compound; system; functional; remark; cation–anion polar displacement along the film normal in cation plane 7 [angstrom]; cation–anion polar displacement along the film normal in cation plane 8 [angstrom]
wurtzite-phase Al0.67Sc0.33N(0001) layer between two molybdenum (110) contacts held at the same potential; 8 cation planes thick, ordered alloy with zigzag chains of the rarer cation, bcc Mo strained to fit the film, abrupt single-domain model, polarized from bottom to top, with one N vacancy in the layer of cation plane 2 from the bottom, one per 83 Å², neutral cell, planes counted from the interface that the polarization points away from; r2SCAN+rVV10; not checked against measurements; 0.52; 0.55